First-principles data

[LDA] rhombohedral Mn3Pt (space group R-3m): DOS within ~0.4 eV of EF = 1.414 states/eV per atom, spin polarization near the Fermi level = 6.47 %, largest single-site spin moment (m_max) = 0.409 Bohr magnetons [lab value: Mn3Pt (Cu3Au type, Pm-3m): ordered moment = 3 μB (for Mn, 77 K, atomically ordered)]
[BEEF-vdW] trigonal HfNbVN3 (space group P312): DOS within ~0.4 eV of EF = 0.430 states/eV per atom, spin polarization near the Fermi level = -20.45 %, largest single-site spin moment (m_max) = 1.137 Bohr magnetons
[PBEsol] monoclinic AlB5P5As (space group Pm), -1% strain applied along the [010] axis: DOS within ~0.4 eV of EF = 0.105 states/eV per atom, strain energy = 0.887 meV per atom, stress along the uniaxial loading direction (positive for tension) = -2.057 GPa
[r2SCAN] tetragonal Ni6Ga4AlIn (space group I4/mmm): DOS within ~0.4 eV of EF = 0.421 states/eV per atom